When a neutral In vacancy (4-fold site) in MgCdIn4O8 (space group C2/m) (28-atom cell) is calculated with DFT-r2SCAN, the average displacement of first-nearest-neighbor atoms away from the defect site is 0.185 angstrom and the largest host-atom relaxation distance is 0.228 angstrom.
We ran DFT-r2SCAN on a neutral vacant Ge site in orthorhombic Si4C3Ge (space group Pmc21) (32-atom simulation cell) and found that its average displacement of first-nearest-neighbor atoms away from the defect site is -0.157 angstrom and its largest host-atom relaxation distance is 0.366 angstrom.
When a neutral Se vacancy (site 2 of 2) in AuGaSe2 (space group Cc) (32-atom cell) is calculated with DFT-PBEsol, the average displacement of first-nearest-neighbor atoms away from the defect site is -0.606 angstrom and the largest host-atom relaxation distance is 1.284 angstrom.
We ran DFT-r2SCAN on a neutral vacant Cu site in cubic MgPtCu4 (space group F-43m) (24-atom simulation cell) and found that its average displacement of first-nearest-neighbor atoms away from the defect site is -0.106 angstrom and its largest host-atom relaxation distance is 0.126 angstrom.
We ran DFT-r2SCAN on neutral antisite Si on the C sublattice (site 1 of 6) in trigonal Ta2NbSi3C6 (space group P3m1) (36-atom simulation cell) and found that its average displacement of first-nearest-neighbor atoms away from the defect site is 0.277 angstrom and its largest host-atom relaxation distance is 0.291 angstrom.
When neutral antisite Cr on the Na sublattice in tetragonal Na2CrO4 (space group I-42m) (28-atom simulation cell) is calculated with DFT-r2SCAN, the average displacement of first-nearest-neighbor atoms away from the defect site is -0.409 angstrom and the largest host-atom relaxation distance is 0.440 angstrom.
We ran DFT-r2SCAN on a neutral vacant Ta site (site 1 of 2) in trigonal Zr3Ta2AlC2 (space group P3m1) (32-atom simulation cell) and found that its average displacement of first-nearest-neighbor atoms away from the defect site is 0.058 angstrom and its largest host-atom relaxation distance is 0.100 angstrom.
We ran DFT-r2SCAN on a neutral vacant Pd site (site 6 of 7) in orthorhombic PtPd14Bi (space group Amm2) (32-atom simulation cell) and found that its average displacement of first-nearest-neighbor atoms away from the defect site is -0.043 angstrom and its largest host-atom relaxation distance is 0.202 angstrom.
We ran DFT-r2SCAN on a neutral vacant Si site (12-fold site) in orthorhombic Mn6B2Si (space group Immm) (36-atom simulation cell) and found that its average displacement of first-nearest-neighbor atoms away from the defect site is -0.026 angstrom and its largest host-atom relaxation distance is 0.109 angstrom.
We ran DFT-r2SCAN on a neutral vacant La site (site 2 of 4) in tetragonal La9AlSn2 (space group P4/mmm) (24-atom simulation cell) and found that its average displacement of first-nearest-neighbor atoms away from the defect site is -0.038 angstrom and its largest host-atom relaxation distance is 0.189 angstrom.
When neutral antisite Au on the Cu sublattice in tetragonal PdAu6Cu (space group P4/mmm) (32-atom simulation cell) is calculated with DFT-r2SCAN, the average displacement of first-nearest-neighbor atoms away from the defect site is 0.047 angstrom and the largest host-atom relaxation distance is 0.055 angstrom.
When a neutral vacant Cr site in trigonal BaInCrF6 (space group P3m1) (54-atom simulation cell) is calculated with DFT-r2SCAN, the average displacement of first-nearest-neighbor atoms away from the defect site is 0.200 angstrom and the largest host-atom relaxation distance is 0.901 angstrom.